Calculations on SiH(NMe2)3 adsorbed on Si(100)-(2×1), with one H on each dimer atom (coverage 0.85 per nm², intact) with ωB97M-V//r²SCAN+rVV10 (remark: not checked against measurements) yield an adsorption energy (negative if bound) of -0.71 eV.

Calculations on adsorbed WCl$_6$ on the hydroxylated (-111) surface of monoclinic HfO$_2$, with 2.3 terminal and 2.3 bridging OH groups per nm² (molecularly adsorbed at 0.76 per nm²) with HSE06-D3//r²SCAN+rVV10 (remark: not checked against measurements; at best metastable, as a reacted form is lower in r2SCAN+rVV10; a bond of the surface opens) yield an adsorption energy (negative if bound) of -1.90 eV.

Calculations on SiHMe3 adsorbed on Ru(0001), with a quarter layer of O in hcp hollows (2×2) (molecularly adsorbed at 0.99 per nm²) with rev-vdW-DF2 (remark: not checked against measurements; at best metastable, as a reacted form is lower in r2SCAN+rVV10) yield an adsorption energy (negative if bound) of -1.20 eV.

Calculations on isobutene adsorbed on α-cristobalite SiO2(101) with 4.9 single silanols per nm² (molecularly adsorbed at 0.61 per nm²) with rev-vdW-DF2//r²SCAN+rVV10 (remark: the same calculation in r2SCAN+rVV10 missed its lab check) yield an adsorption energy (negative if bound) of -0.49 eV.

Calculations on CF$_2$ adsorbed on hydroxylated α-Al$_2$O$_3$(0001) with 15.3 × 10¹⁴ bridging OH per cm² (molecularly adsorbed at 0.73 per nm²) with ωB97M-V//r²SCAN+rVV10 (remark: not checked against measurements) yield an adsorption energy (negative if bound) of -0.49 eV.

With r²SCAN+rVV10, we obtain for Al(NMe2)3 adsorbed on hydroxylated anatase TiO2(001), with 4.7 terminal OH per nm² (molecularly adsorbed at 0.78 per nm²) (remark: not checked against measurements; the real surface's reconstruction is left out; counts from the monomer, though the vapour can be largely dimers; at best metastable, as a reacted form is lower in r2SCAN+rVV10) an adsorption energy (negative if bound) of -2.14 eV.

Calculations on MoOF3 adsorbed on Mo(110) precovered with 10.7 O per nm² (1.12 nm² cell) with optB88-vdW//rev-vdW-DF2 (remark: the same calculation in rev-vdW-DF2 missed its lab check on clean surfaces; the layer rearranges into a higher form than its reference, and a lower one may exist; the layer has a lower arrangement that the search missed) yield an adsorption energy (negative if bound) of -2.60 eV and a change in adsorption energy from the clean surface (positive if weaker) of 1.67 eV.

Calculations on Ir(hfac)(CO)2 adsorbed on Ir(111) (hfac: hexafluoroacetylacetonate) with optB88-vdW//rev-vdW-DF2 (remark: the same calculation in rev-vdW-DF2 missed its lab check) yield an adsorption energy (negative if bound) of -2.84 eV and a formation energy (against Ir(s), CH4(g), H2O(g), HF(g) and H2(g)) of 10.76 eV.

Calculations on SiCl2 adsorbed on TiN(111), with a full layer of NH in the places of the next N (coverage 1.08 per nm², intact) with rev-vdW-DF2 (remark: not checked against measurements; an idealized termination) yield an adsorption energy (negative if bound) of -2.26 eV.

Calculations on RhCp(CO)2 adsorbed on Rh(111) precovered with 1.3 (Cp) per nm² (surface cell area 1.57 nm²) with r²SCAN+rVV10//rev-vdW-DF2 (remark: the same calculation in rev-vdW-DF2 missed its lab check on clean surfaces; it may split as it lands; the slab's lower magnetic state isn't used) yield an adsorption energy (negative if bound) of -3.71 eV.

Calculations on adsorbed SiH$_4$ on β-Si$_3$N$_4$(0001) with surface densities of 6.0 nm⁻² OH and 6.0 nm⁻² NH (molecularly adsorbed at 0.67 per nm²) with rev-vdW-DF2//r²SCAN+rVV10 (remark: not checked against measurements; the surface is metastable, as it has a lower form) yield an adsorption energy (negative if bound) of -0.23 eV.

Calculations on CH$_3$NC(CH$_3$)NCH$_2$ on the mixed aluminum/cobalt-terminated CoAl (110) surface with optB88-vdW//rev-vdW-DF2 (remark: the same calculation in rev-vdW-DF2 missed its lab check) yield an adsorption energy (negative if bound) of -2.95 eV and a formation energy (against CH4(g), NH3(g) and H2(g)) of 3.08 eV.